Q: What does PET-OMAD-S (machine-learned potential) give for SnSb2O6 (#15)?
A: The bulk modulus B0 is 96 GPa.

Task: estimate the PET-MAD-S 1.6 (machine-learned potential) result for Au2AgZn (#123).
Answer: bulk modulus B0 106 GPa

Task: estimate the r²SCAN result for MoGe (#129).
Answer: bulk modulus B0 199 GPa

Task: estimate the MACE-MPA-0 (machine-learned potential) result for ScLaZnIn (F-43m).
Answer: bulk modulus B0 55 GPa

Task: estimate the r²SCAN result for La2Cu4Zn3Hg (#21).
Answer: bulk modulus B0 82 GPa

Task: estimate the EAM (force field) result for PtPd6Cu (Fm-3m).
Answer: bulk modulus B0 185 GPa

Task: estimate the PBEsol result for YZrB4 (#191) (1:1 superlattice).
Answer: bulk modulus B0 208 GPa

Q: What does PBEsol give for YTaO4 (I41/amd)?
A: The bulk modulus B0 is 137 GPa.